intermetallic Ga7Al2 in No. 162
functional: r²SCAN
remark: elastically unstable
C11: 74.5 GPa
C12: 61.7 GPa
C13: 55.9 GPa
C33: 73.2 GPa
C44: -2.7 GPa
C15: 3.6 GPa

intermetallic Sc2Ru3Ga in No. 166
functional: r²SCAN
C11: 264 GPa
C12: 144 GPa
C13: 109 GPa
C33: 250 GPa
C44: 44.3 GPa
C14: 18.2 GPa